{"compound": "Ag5InSn", "space_group": "P4/mmm", "method": "r²SCAN", "average net Bader charge per Ag atom [e]": -0.14, "average net Bader charge per In atom [e]": 0.40, "average net Bader charge per Sn atom [e]": 0.29}
{"compound": "C17H14N4OS", "space_group": "P-1", "method": "r2SCAN+rVV10", "average net Bader charge per C atom [e]": 0.25, "average net Bader charge per H atom [e]": 0.08, "average net Bader charge per O atom [e]": -1.23, "average net Bader charge per N atom [e]": -1.06, "average net Bader charge per S atom [e]": 0.14}
{"compound": "PdZn5", "space_group": "Cmmm", "method": "r²SCAN", "average net Bader charge per Pd atom [e]": -0.64, "average net Bader charge per Zn atom [e]": 0.13}
{"compound": "Rb2PbCuF6", "space_group": "I4/m", "method": "r2SCAN+U", "average net Bader charge per Rb atom [e]": 0.90, "average net Bader charge per Pb atom [e]": 1.58, "average net Bader charge per Cu atom [e]": 1.43, "average net Bader charge per F atom [e]": -0.80}
{"compound": "Mg3Pd4Ga4", "space_group": "Immm", "method": "r²SCAN", "average net Bader charge per Mg atom [e]": 1.58, "average net Bader charge per Pd atom [e]": -1.39, "average net Bader charge per Ga atom [e]": 0.21}
{"compound": "Zr4MoRu3", "space_group": "P4/mmm", "method": "r²SCAN", "average net Bader charge per Zr atom [e]": 1.43, "average net Bader charge per Mo atom [e]": -1.11, "average net Bader charge per Ru atom [e]": -1.54}
{"compound": "SrCu6Sb4", "space_group": "P-6", "method": "r²SCAN", "average net Bader charge per Sr atom [e]": 1.37, "average net Bader charge per Cu atom [e]": -0.04, "average net Bader charge per Sb atom [e]": -0.28}
{"compound": "Zr2CoAl3", "space_group": "P63/mmc", "method": "r²SCAN", "average net Bader charge per Zr atom [e]": 1.12, "average net Bader charge per Co atom [e]": -2.04, "average net Bader charge per Al atom [e]": -0.07}